Compound & Symmetry & System & Functional & Remark & Lowest optical-branch frequency at the BZ center (negative for an imaginary mode) [1/cm] \\
\hline
BiYO₂I₂ & P4mm & +3% biaxial strain in the (001) plane & rVV10 & - & 30.81 \\
PtPdBr₆ & R-3 & - & SOGGA & doubtful: a missing or small moment may come from starting with too little spin, or none & 53.50 \\